HSE06 on r2SCAN geometries run on amorphous phase of In-Ga-Zn-O with 1:4:1 cation stoichiometry, Ga atom (bonded to 4 O; 3.19 Å from the defect) at interstitial H (charge -1; as a hydroxyl; nearest metals Ga at 2.4 Å, Ga at 2.4 Å, Ga at 2.5 Å, In at 2.6 Å and Ga at 2.8 Å) (remark: such values missed their lab check; a learned potential made the glass; metals trap two of the electrons, and in HSE06 such forms are almost never as stable as charge +1; includes a lasting rearrangement of the glass) finished: gallium-71 quadrupolar coupling C_Q = 19.4 MHz
r2SCAN+rVV10 run on clean GaAs(001)-β2(2×4), neutral N atom on As's site, 2.55 nm² cell finished: avg. N-host bond length (top atomic layer) = 1.91 Å, mean length of the N atom's bonds to the host (in the third atomic layer (a fourfold site)) = 2.02 Å, mean length of the N atom's bonds to the host (in the third atomic layer (a threefold site next to one anion)) = 1.91 Å, average nitrogen–host bond distance in the fifth atomic layer = 2.04 Å, mean length of the N atom's bonds to the host (in the seventh atomic layer) = 2.05 Å
r2SCAN run on B1-phase AlN with Ga occupying 4.17% and Y occupying 4.17% of cation sites, zero stress, one Al44Ga2Y2N48 special quasirandom structure (SQS) (remark: the same calculation in r2SCAN+rVV10 missed its lab check) finished: ΔE relative to wurtzite = 397.6 meV per formula unit
r2SCAN+rVV10 run on β-Si3N4(0001) with 6.0 NH2 and 6.0 NH per nm², band of the antisymmetric N-H stretch of weakly hydrogen-bonded NH2 bonded to Si (3 modes per cell) at the reacting site before the step N-H* + SiPh(OMe)3 → N-SiPh(OMe)2* + MeOH, 1.5 nm² cell (remark: such values missed their lab check in r2SCAN+rVV10) finished: intensity-weighted band centre (harmonic) = 3600 cm⁻¹, harmonic frequency of the deuterated isotopologue (D replacing H) = 2654 cm⁻¹
ωB97M-V/SMD//B3LYP-D4 with no outer waters run on aqueous conversion of [Fe(C6H9N3O2)(OH)(H2O)3]²⁺ (octahedral, sextet, ligand bound by 1 carboxyl O and 1 ring N, protonated at amine N and ring N) to [Fe(C6H8N3O2)(H2O)3]²⁺ (octahedral, sextet, ligand bound by 1 amine N, 1 carboxyl O and 1 ring N, protonated at ring N), balanced by liquid water; ligand, in any protonation state: L-histidinate (remark: not checked against measurements) finished: standard-state Gibbs free energy change (25 °C) = 2.4 kJ/mol
LC-ωPBE run on carbon dangling bond back-bonded to three silicon atoms near the interface of SiO2 on the polar basal faces of 4H-SiC (model #3), 0.7 Å into the 4H-SiC from interface 2, the C face, (000-1), of 4H-SiC against SiO2, total charge 0, reaction: C• + H2 → C-H + H (remark: one path at one site in one model; the same calculation in HSE06 missed its lab check) finished: energy change from the isolated neutral dangling bond and gaseous H2 to the initial state = 0.16 eV, relative energy of the transition state (zero: separated neutral dangling bond and H2 gas molecule) = 0.52 eV, energy of the reaction-path end point relative to the neutral dangling bond and H2 at infinite separation = 0.13 eV, reaction energy from isolated reactants to isolated products = -0.03 eV
r2SCAN run on amorphous In-Ga-Zn oxide (In:Ga:Zn = 5:1:6), Zn atom (bonded to 5 O; to 4 O without the defect; 3.80 Å from the defect) at an O vacancy with one H 2.5 Å away (charge -1; as H on metal; the missing O was bonded to 2 In and 2 Zn; the metals nearest to the vacant site are In at 1.6 Å, In at 1.9 Å, In at 2.5 Å, Zn at 2.5 Å and Zn at 2.8 Å) (remark: not checked against measurements; a learned potential made the glass; it may ionize in a larger cell; metals trap two of the electrons, and in HSE06 such forms are almost never as stable as charge +1; includes a lasting rearrangement of the glass; without the cell's charged background, about 0.2 eV higher per unit of positive charge; with the core hole its sign may differ) finished: Zn 1s binding energy shift in the initial-state approximation, relative to the Zn mean in the pristine film = -0.21 eV, Zn 1s binding energy shift in the initial-state approximation, relative to the same atom without the defect = -0.13 eV
rev-vdW-DF2 run on Ga_Ni defect at a site 3.4 Å under the (100) surface of ferromagnetically ordered Ni finished: vertical position of Ga above the clean surface's outermost atoms = -3.43 Å, deviation of the gallium atom from the regular lattice position = 0.02 Å, d_min(Ga–Ni) = 2.48 Å, Bader charge of the gallium atom = 0.42 e, ΔM_slab = -2.2 μ_B, maximum host-atom displacement Δr_max = 0.05 Å
HSE06 on r2SCAN geometries run on hydroxylated monoclinic HfO2(-111), 2.3 terminal and 2.3 bridging OH groups per square nanometre, one impact of a neutral 25 eV Ar atom, normal incidence, impact parameter 0.89 Å to O (1.8 Å below the top) and 1.97 Å to another O (1.3 Å below the top), slab at 0 K, at the instant of peak force on the projectile (remark: not checked against measurements; one trajectory, not a mean) finished: potential energy U, with U = 0 for the slab at rest and the projectile infinitely far away = 13.24 eV
RPBE on rescaled r2SCAN geometries run on TiN (titanium(III) nitride) (space group Fm-3m), freestanding nanowire (growth direction [111], diameter 0.63 nm), wire stoichiometry Ti12N12, 24 atoms in the 1D unit cell, temperature 300 K, axial current flow (remark: not checked against measurements) finished: ballistic conductance Gb with EF shifted by -0.2 eV = 0.903 G₀, ballistic conductance Gb with EF shifted by -0.1 eV = 1.14 G₀, ballistic conductance Gb with EF shifted by +0.1 eV = 2.08 G₀, ballistic conductance Gb with EF shifted by +0.2 eV = 1.65 G₀
r2SCAN on HSE06 geometries run on zinc-blende GaP (space group F-43m), O on P's site next to Te on P's site, charge +1, spin 1/2, about C1 symmetry, nucleus: Ga with 1 O at 1.95 Å, 2 P at 2.34 to 2.37 Å and 1 Te at 2.67 Å, 3.76 Å from the atom with the most spin (remark: this charge is never the stable one; the isotropic part lacks core polarization; in a test radical the isotropic part was over 25% off the all-electron value) finished: Fermi contact term for ⁶⁹Ga = 120 MHz, ⁶⁹Ga anisotropic hyperfine parameter b (A∥ = a + 2b) = 4.47 MHz
r2SCAN+rVV10 run on amorphous La2Hf2O7 network, reaction Hf-O + H2 → Hf-H + H-O of one molecule with one Hf-O bond, at one 2.15 Å bond picked for a low transition state and for a low product, with the attacked Hf bonded to 6 O, and the leaving O to 2 Hf and 2 La at angles of 90°, 123° and 126° to the bond, with the molecule beside it, before it reacts (remark: a learned potential made the glass; other bonds change too) finished: net Bader charge of the hafnium atom under attack = 2.50 e, net atomic charge of the leaving O from Bader analysis = -1.35 e, net atomic charge of the molecule's attacking H from Bader analysis = -0.02 e, net Bader charge on the transferring H = -0.02 e
r2SCAN+rVV10 run on fluorinated wurtzite ZnO(10-10) (F coverage 11.9 nm⁻²), surface Zn atom (bonded to 2 F and O, and to Cl of the adsorbate; 1.4 Å below the adsorbate-free surface's top heavy atom) beside intact adsorbed HfCl4, adsorbed at an areal density of 0.75/nm² (remark: the surface is metastable, as it has a lower form; at best metastable, as a reacted form is lower; a bond of the surface opens) finished: shortest Zn-F bond distance = 1.87 Å, d_max(Zn–F) = 2.06 Å, r(Zn-O) = 1.92 Å, distance from surface Zn to the bonded Cl atom of the adsorbate = 2.51 Å
PBE0-D3(BJ)/SMD//B3LYP-D4 run on OH⁻ attack in aqueous solution that breaks the Si–Si bond of SiH-Si at a (111)-type corner of a ten-atom silicon cage passivated with hydrogen, extra explicit waters: 3, etchant: 1 M, mechanism: associative (remark: this method missed its lab check) finished: ΔG‡ at 25 °C (maximum rise in G from the reactants or any prior minimum) = 60.0 kJ/mol, log10 of the reaction rate per bond in 1/s from the Eyring equation at 25 °C with 1 M etchant = 2.3
HSE06 ΔSCF on r2SCAN+rVV10 geometries run on Si(100)-(2×1), with one OH and one H on each dimer, and every OH on the same side of the row, Hf atom (bonded to 4 N, and to O of the surface) of intact adsorbed Hf(NEtMe)4, coverage 0.42 per nm² (remark: not checked against measurements; the surface is metastable, as it has a lower form; at best metastable, as a reacted form is lower; less sure for a transition metal in a compound) finished: ΔBE(Hf 4f7/2) vs. Hf bonded to 4 N in Hf(NEtMe)4(g) = -0.19 eV
LC-ωPBE-D3(BJ)/SMD//B3LYP-D4 with no outer waters run on aqueous conversion of [WCl(OH)4(H2O)]⁻ (octahedral, triplet) to [WCl(OH)4]⁻ (trigonal bipyramidal, triplet), balancing H2O in the liquid state (remark: not checked against measurements) finished: standard-state Gibbs free energy change (25 °C) = -1.2 kJ/mol
rev-vdW-DF2 run on reaction MoCp2Cl2* → MoCpCl2* + (Cp)* on Mo(110) precovered with 1.7 (Cp) per nm², A = 1.75 nm² (remark: this method missed its lab check on clean surfaces' barriers; the path may rise further; any barrier to entering the layer is left out; only an estimate, as no saddle converged) finished: TS energy vs. gas-phase reactant = -2.05 eV
LAK on r2SCAN geometries run on amorphous phase of In-Ga-Zn-O with 1:3:6 cation stoichiometry, Ga atom (bonded to 4 O; 3.20 Å from the defect) at an O vacancy holding two H (charge +2; as one H on metal and a hydroxyl; the missing O was bonded to 4 Zn; nearest metals Zn at 1.8 Å, Zn at 2.1 Å, Zn at 2.7 Å, Zn at 2.9 Å and Ga at 3.5 Å) (remark: such values missed their lab check; a learned potential made the glass) finished: gallium-71 quadrupolar coupling C_Q = -15.8 MHz
HSE06 on r2SCAN geometries run on amorphous Ga-Zn oxide (Ga:Zn = 5:1), O atom (bonded to 3 Ga at 1.85 to 1.96 Å), defect-free, quenched sample 6 (remark: such values missed their lab check; a learned potential made the glass) finished: electric quadrupole coupling constant C_Q of the O-17 nucleus = 3.68 MHz
r2SCAN+rVV10 run on CO adsorbed on α-cristobalite SiO2(101) with 4.9 Si-H per nm², coverage 0.61 per nm², intact finished: shortest adsorbate-surface C(ads)···Si(surf) contact (non-bonded) = 3.63 Å, largest change in d(C–O) from the free to the adsorbed molecule = 0.000 Å
LAK on r2SCAN geometries run on low-density a-InGaZnO4 model with ρ = 4.75 g·cm⁻³, O atom (bonded to 2 Ga and 1 Zn; 2.76 Å from the defect) at an O vacancy holding one H (charge -1; as H on metal; the missing O was bonded to 2 In, 1 Ga and 1 Zn; nearest metals In at 1.7 Å, Ga at 2.0 Å, In at 2.4 Å, Zn at 2.7 Å and Zn at 3.4 Å) (remark: such values missed their lab check; a learned potential made the glass; it may ionize in a larger cell; metals trap two of the electrons, and in HSE06 such forms are almost never as stable as charge +1) finished: electric quadrupole coupling constant C_Q of the O-17 nucleus = 4.77 MHz
r2SCAN on HSE06 geometries run on sinoite (disilicon dinitride oxide), Cr atom occupying a Si lattice site, charge -2, spin 2, about C1 symmetry, nucleus: N with 2 Si at 1.65 Å and 1 Cr at 2.02 Å, 2.02 Å from the atom with the most spin finished: e²Qq/h (¹⁴N) = -1.32 MHz, local spin population from Voronoi analysis = 0.045 electrons
HSE06 run on O vacancy near the interface of orthorhombic HfO2(100) on amorphous SiO2, in o-HfO2, 0.7 Å away from interface 1 (remark: one site in one model; shallow levels aren't counted; the defect moves or rebonds away from this site) finished: stable charge state with the Fermi level at the VBM of orthorhombic HfO2 = 2 e, stable charge state with the Fermi level at the CBM of orthorhombic HfO2 = -2 e
r2SCAN run on Mo2C (space group Pbcn), (010) surface, ζ-Fe2N-type structure, axes a < c < b, 18.2 Å slab, relaxed in the 1×1 cell, cut between atomic planes 1.54 Å apart, with Mo and C outermost on both sides, for the C atom 1.48 Å below the outermost atom (remark: r2SCAN probably overstates the clean faces' magnetism) finished: outward displacement from the ideal bulk position = 0.05 Å, lateral atomic relaxation from the bulk-truncated position = 0.00 Å, q_Bader = -1.55 e, shortest C-Mo interatomic distance = 2.031 Å